{"compound": "BN", "space_group": "F-43m", "system": "Cu_i, q = -1", "method": "DFT (PBEsol)", "remark": "from a small supercell, whose images affect the defect strongly", "distance from Cu to N (the 4th nearest N) [Å]": 1.95, "stretching force constant between Cu and N (the 4th nearest N) [eV/Å²]": 6.6}
{"compound": "W-doped (10-11)[1-210] symmetric tilt GB in hcp Ru", "system": "area per solute atom of 0.66 nm²", "method": "RPBE", "remark": "only its sign in r2SCAN was checked against measurements", "Rice-Wang change in the work of separation per solute atom (negative if embrittling) (solute left where the cleavage finds it) [eV]": 0.52}
{"compound": "the reaction AlI3* → AlI2* + I* on Al/Sc-terminated Al3Sc(111)", "method": "harmonic transition-state theory on optB88-vdW//rev-vdW-DF2", "remark": "the same calculation in rev-vdW-DF2 missed its lab check on barriers", "log10 of the forward rate constant in s⁻¹ (200 °C)": 10.3, "log10 of the forward rate constant in s⁻¹ (300 °C)": 10.6, "log10 of the forward rate constant in s⁻¹ (400 °C)": 10.9, "log10 of the backward rate constant in s⁻¹ (300 °C, per site at unit coverages)": 10.2, "log10 of the reaction probability per collision from the gas (300 °C)": 0.0}
{"compound": "LaRh3Si2", "space_group": "Imma", "system": "r2SCAN cell and atomic positions, with b > a > c", "method": "HSE06 + Boltzmann transport with a constant mean free path", "remark": "the same calculation in r2SCAN missed its lab check; so anisotropic that a polycrystal's value can lie far from the mean", "apparent carrier density from the size of the mean Hall coefficient at 295 K [×10²² cm⁻³]": 0.278, "Hall mobility at 295 K per nm of mean free path [cm²/(V s)]": 5.37}
{"compound": "amorphous InGaZnO4 (cooled at 270 K/ps)", "system": "O atom (bonded to 1 In and 3 Zn; to 1 In and 2 Zn without the defect; 2.36 Å from the defect) at an O vacancy (charge +2; the missing O was bonded to 3 In and 1 Zn; nearest metals In at 1.8 Å, Zn at 2.2 Å, In at 2.4 Å, In at 2.6 Å and Zn at 3.3 Å)", "method": "LAK on r2SCAN geometries", "remark": "such values missed their lab check; a learned potential made the glass; includes a lasting rearrangement of the glass", "quadrupole coupling C_Q of ¹⁷O [MHz]": 1.92}
{"compound": "α-cristobalite SiO2(101) with 4.9 single silanols per nm²", "system": "C atom (in C2HO3Ru; bonded to O and Ru; one of 2 alike) of the adsorbed product of the step O-Ru(C5H5)(CO)2* + H2O → O-Ru(OH)(CO)2* + CpH (earlier: RuCpEt(CO)2 binds at O-H and loses Et as C2H6), coverage 0.61 per nm²", "method": "r2SCAN+rVV10", "remark": "the product may have lower forms", "bond length C-O [Å]": 1.14, "bond length C-Ru [Å]": 1.83, "height above the adsorbate-free surface's top heavy atom [Å]": 1.2}
{"compound": "a-HfO2 with F coverage of 6.7 nm⁻²", "system": "C atom (bonded to 3 H and Si; one of 3 alike) of intact adsorbed SiMe3(NMe2), adsorbed at an areal density of 0.84/nm²", "method": "r2SCAN ΔSCF on r2SCAN+rVV10 geometries", "remark": "its lab check passed, but had no case like this; one small patch, and a learned potential made the glass; the surface is metastable, as it has a lower form", "core-level C 1s binding energy (from the vacuum level of the adsorbate-free surface, calibrated to one measured line) [eV]": 290.25}
{"compound": "otherwise clean Ge(001)-2×1", "system": "reaction SiH3* → SiH2* + H* (decomposition of an adsorbed fragment; the group's H moves to a surface Ge atom that is bonded to its site, and its Si atom bonds to a surface Ge atom that is bonded to its site) at neighbouring atoms of two dimers in one row (Ge-SiH3 and Ge-H), 2.56 nm² cell", "method": "r2SCAN+rVV10", "zero-point correction to the activation barrier [eV]": -0.06}